Ag (Fm-3m), (110) top surface, current in that plane and perpendicular to [1-10], single crystal with fully diffuse surfaces by r²SCAN + a Boltzmann size-effect model → thin-film resistivity at 295 K and 5 nm thickness 10.8 uOhm cm, thin-film resistivity at 295 K and 10 nm thickness 6.57 uOhm cm, thin-film resistivity at 295 K and 20 nm thickness 4.22 uOhm cm
gas-phase reaction [Zr(NCO)4]2 → 2 Zr(NCO)4 by ωB97M(2)//PBE0-D3(BJ) (remark: not checked against measurements) → dissociation enthalpy (T = 298 K) 113.0 kJ/mol
[AsO2(C2H3O2)(OH)]⁻(aq), distorted tetrahedral, singlet, ligand bound by 1 carboxyl O; ligand, in any protonation state: acetate by B3LYP-D4/C-PCM with no outer waters → highest harmonic frequency 3740 cm^-1
O-doped rock-salt (Fm3̄m) Ga0.75Sc0.25N with 12.5% O on the anion sublattice and 4.17% charge-compensating vacancies on the cation sublattice, stress-free, one quasi-random Ga34Sc12N42O6 cell by r²SCAN (remark: the same calculation in r2SCAN+rVV10 missed its lab check) → ΔE vs. wurtzite (B4) 437.2 meV per formula unit
gallium dangling bond back-bonded to three nitrogen atoms near the interface of Al2SiO5 with the (0001) surface of GaN, 0.9 Å into the GaN from interface 1, the Ga face, (0001), of GaN against Al2SiO5, total charge +1, reaction: Ga-H + H on an anion → bare Ga + H2 by HISS (remark: one path at one site in one model; not checked against measurements) → transition state energy (E_TS) with respect to the isolated neutral DB, gaseous H2 and a hole at the GaN valence band edge -2.74 eV, energy of the final configuration relative to an isolated uncharged dangling bond, H2 in vacuum and a hole at the valence-band maximum of GaN -2.96 eV
*Ru(C6H6) → *Ru + *C6H6 on Ru(10-15) by RPBE//rev-vdW-DF2 (remark: this method puts whole depositions too far uphill) → reaction energy with each species adsorbed separately 0.32 eV
cubic Nb (Im-3m), H_i diffusion, path: the lowest for long-range travel by RPBE (remark: an unconfirmed saddle; the same calculation in PBEsol missed its lab check) → lowest eigenvalue of the saddle-point elastic dipole tensor relative to the orientation-averaged ground state (positive for lattice expansion) -1.5 eV, middle eigenvalue of ΔP = P_saddle − ⟨P_ground state⟩, with ⟨ ⟩ the average over orientations (positive for lattice expansion) -0.1 eV, largest eigenvalue of ΔP_ij = P_ij(saddle) − ⟨P_ij(ground state)⟩ averaged over orientations (positive for lattice expansion) 1.8 eV
polar dissociation of an isolated TiF4(CO) molecule to TiF4⁻ and CO⁺ by electron impact by PBE0-D3(BJ)//ωB97X-D3(BJ) (remark: not checked against measurements) → thermochemical threshold at 0 K 12.54 eV
α-cristobalite SiO2(101) surface with 4.9 single silanol groups/nm², reaction O-AlMe2* + OH → O-AlMe(OH)* + Me (ligand's substitution by a radical; following O-H* + AlMe3 → O-AlMe2* + CH4; the grafted Al is bonded to one O and one OH of the surface), 1.63 nm² cell by HSE06-D3(BJ)//r²SCAN+rVV10 with a CCSD(T) cluster correction (remark: not checked against measurements; an electron probably moves on adsorption; the surface has already gained unpaired spins) → activation energy from the adsorbed state 0.07 eV
the gas-phase dissociative electron attachment e⁻ + V(O)H2 → V(O)H + H⁻ by B2GP-PLYP-D3(BJ)//ωB97X-D3(BJ) (remark: not checked against measurements) → thermochemical threshold at 0 K 2.00 eV
bare W(110), Si atom (in C6H15NSi; bonded to 2 H and N, and to 3 W of the surface) of reacted SiH3(NiPr2) (split into C6H16NSi (on W) and H (on W)), coverage 0.88 per nm² by PBEsol ΔSCF on r²SCAN+rVV10 geometries (remark: its lab check passed, but had no case like this; other products may be lower) → silicon 2p3/2 electron binding energy below the Fermi level after calibration against a single experimental peak 100.41 eV
the Al-terminated θ-CuAl2(110) / L12 Al3Sc(111) junction, listed from the bottom up, matched at 4:3 surface cells, strained by up to 2.1%, close-packed rows parallel by r²SCAN (remark: this method missed its lab check; an idealized interface) → work of adhesion (W_adh) between the lower CuAl2 slab and the upper Al3Sc slab 1.95 J/m^2